Computed values

| Crystal | Case | Functional | Remark | Result |
|---|---|---|---|---|
| gaseous MgClBr | name: bromochloromagnesium | r2SCAN-D4//ωB97X-D3(BJ) | not checked against measurements | adiabatic ionization energy 10.45 eV; vertical electron affinity 0.56 eV; adiabatic electron affinity 1.21 eV; anion vertical detachment energy 1.94 eV |
| gaseous SiHBrI2 | name: bromodiiodosilane | B2GP-PLYP-D3(BJ)//ωB97X-D3(BJ) | not checked against measurements | adiabatic ionization energy (the cation is rearranged) 9.24 eV; vertical electron affinity 0.09 eV; adiabatic electron affinity 1.32 eV; anion vertical detachment energy 2.56 eV |
| gaseous SnH(py) | name: hydrido(pyridine)tin | ωB97M-V//ωB97X-D3(BJ) | not checked against measurements | adiabatic ionization energy 5.63 eV |
| gaseous AlMe2(CF3) | name: dimethyl(trifluoromethyl)aluminium | B2GP-PLYP-D3(BJ)//ωB97X-D3(BJ) | - | adiabatic ionization energy 9.38 eV |
| gaseous CH3CH2N(CH2)CH2CH3 | - | ωB97M-V//ωB97X-D3(BJ) | not checked against measurements | adiabatic ionization energy 5.26 eV |
| gaseous tBuCl | name: tert-butyl chloride | PBE0-D3(BJ)//ωB97X-D3(BJ) | the ion is at best metastable | adiabatic ionization energy 10.13 eV |
| gaseous ZnMe(CH2Ph) | name: (benzyl)(methyl)zinc | ωB97M-V//ωB97X-D3(BJ) | not checked against measurements | adiabatic ionization energy 7.59 eV |
| gaseous PH(OiPr) | name: hydrido(isopropoxo)phosphorus | ωB97M-V//ωB97X-D3(BJ) | not checked against measurements | adiabatic ionization energy 7.46 eV |
| gaseous Zr(NEt2)2 | name: bis(diethylamido)zirconium | PBE0-D3(BJ)//ωB97X-D3(BJ) | not checked against measurements; a ground state's spin is unsure | adiabatic ionization energy (the cation is rearranged) 4.94 eV; vertical electron affinity 0.21 eV; adiabatic electron affinity 0.33 eV |
| gaseous GeH2(NEt2) | name: (diethylamido)dihydridogermanium | ωB97M-V//ωB97X-D3(BJ) | not checked against measurements | adiabatic ionization energy 6.30 eV |
| gaseous GaHF2 | name: difluorohydridogallium | B2GP-PLYP-D3(BJ)//ωB97X-D3(BJ) | not checked against measurements | adiabatic ionization energy (the cation is rearranged) 10.11 eV; adiabatic electron affinity 0.94 eV; anion vertical detachment energy 2.13 eV |
| gaseous MoF5(NHtBu) | name: (tert-butylamido)pentafluoromolybdenum | PBE0-D3(BJ)//ωB97X-D3(BJ) | not checked against measurements; the ion is at best metastable | adiabatic ionization energy 9.36 eV |
| gaseous MnMe2 | name: dimethylmanganese | ωB97M-V//ωB97X-D3(BJ) | not checked against measurements | adiabatic ionization energy 7.77 eV; vertical electron affinity 0.56 eV; adiabatic electron affinity 0.61 eV; anion vertical detachment energy 0.56 eV |
| gaseous ZrF3 | name: zirconium trifluoride | CCSD(T)//ωB97X-D3(BJ) | not checked against measurements | adiabatic ionization energy 7.93 eV; vertical electron affinity 1.09 eV; adiabatic electron affinity 1.12 eV; anion vertical detachment energy 1.18 eV |
| gaseous AuCl2 | name: gold dichloride | B2GP-PLYP-D3(BJ)//ωB97X-D3(BJ) | not checked against measurements; a ground state's spin is unsure | adiabatic ionization energy 10.91 eV |
| gaseous NiCl2(thf) | name: dichloro(tetrahydrofuran)nickel | r2SCAN-D4//ωB97X-D3(BJ) | not checked against measurements; DFT may falsely share the charge between the ion's pieces | adiabatic ionization energy (the cation is in loosely held pieces) 8.78 eV |
| gaseous Se(iPr)2 | name: diisopropylselenium | CCSD(T)//ωB97X-D3(BJ) | not checked against measurements | adiabatic ionization energy 7.94 eV |
| gaseous RhH2F | name: fluorodihydridorhodium | ωB97M-V//ωB97X-D3(BJ) | not checked against measurements; a species has a lower, rearranged form; a ground state's spin is unsure | adiabatic ionization energy (the cation is rearranged) 9.30 eV |
| gaseous GaCl3(C2H4) | name: trichloro(ethylene)gallium | PBE0-D3(BJ)//ωB97X-D3(BJ) | not checked against measurements; DFT may falsely share the charge between the ion's pieces | adiabatic ionization energy (the cation is in loosely held pieces) 9.76 eV |
| gaseous Mo(CO)(CNMe) | name: carbonyl(methyl isocyanide)molybdenum | r2SCAN-D4//ωB97X-D3(BJ) | not checked against measurements; a ground state's spin is unsure | adiabatic ionization energy 6.05 eV; vertical electron affinity 0.77 eV; adiabatic electron affinity 1.21 eV |
| gaseous RuI2 | name: ruthenium diiodide | ωB97M-V//ωB97X-D3(BJ) | not checked against measurements; a ground state's spin is unsure | adiabatic ionization energy 9.08 eV |
| gaseous Ru(Me-amd)(CO)2 | name: dicarbonyl(N,N'-dimethylacetamidinato)ruthenium | PBE0-D3(BJ)//ωB97X-D3(BJ) | not checked against measurements; a ground state's spin is unsure | adiabatic ionization energy 7.07 eV |
| gaseous ScCl2(C2H4) | name: dichloro(ethylene)scandium | ωB97M-V//ωB97X-D3(BJ) | not checked against measurements | adiabatic ionization energy 7.13 eV |
| gaseous Ta(NMe2) | name: (dimethylamido)tantalum | B2GP-PLYP-D3(BJ)//ωB97X-D3(BJ) | not checked against measurements; spin-contaminated; a ground state's spin is unsure | adiabatic ionization energy 6.51 eV |
| gaseous SiH(C2H4) | name: (ethylene)hydridosilicon | ωB97M-V//ωB97X-D3(BJ) | not checked against measurements | adiabatic ionization energy (the cation is rearranged) 6.52 eV |
| gaseous FeOF | name: fluorooxoiron | r2SCAN-D4//ωB97X-D3(BJ) | not checked against measurements; the double hybrid and the other functionals disagree; a ground state's spin is unsure | adiabatic ionization energy 10.33 eV |
| gaseous AsHEt | name: ethylhydridoarsenic | B2GP-PLYP-D3(BJ)//ωB97X-D3(BJ) | - | adiabatic ionization energy 7.93 eV |
| gaseous VI3 | name: vanadium triiodide | B2GP-PLYP-D3(BJ)//ωB97X-D3(BJ) | not checked against measurements; an electronic state is unsure; spin-contaminated | adiabatic ionization energy 7.74 eV |
| gaseous GaCl2(OMe2) | name: dichloro(dimethyl ether)gallium | ωB97M-V//ωB97X-D3(BJ) | not checked against measurements | adiabatic ionization energy 6.56 eV |
| gaseous AsF5 | name: arsenic pentafluoride | r2SCAN-D4//ωB97X-D3(BJ) | not checked against measurements | adiabatic ionization energy (the cation is in loosely held pieces) 13.62 eV; vertical electron affinity 0.65 eV; adiabatic electron affinity 2.79 eV; anion vertical detachment energy 4.33 eV |
| gaseous CF2ICF2I | name: tetrafluoro-1,2-diiodoethane | r2SCAN-D4//ωB97X-D3(BJ) | not checked against measurements | adiabatic ionization energy (the cation is rearranged) 9.23 eV; vertical electron affinity 0.94 eV; adiabatic electron affinity (the anion is in loosely held pieces) 2.02 eV; anion vertical detachment energy (the anion is in loosely held pieces) 3.35 eV |
| gaseous PPhCl | name: chloro(phenyl)phosphorus | ωB97M-V//ωB97X-D3(BJ) | not checked against measurements | adiabatic ionization energy 7.41 eV |